{"formula": "Lu4Se3S", "sg": "Pm-3m, cubic", "xc": "DFT-PBE", "bulk modulus [GPa]": 88}
{"formula": "Sr2HfZrO6", "sg": "P4/mmm", "xc": "PET-OMat-S (machine-learned potential)", "elastic constant C44 [GPa]": 77.10}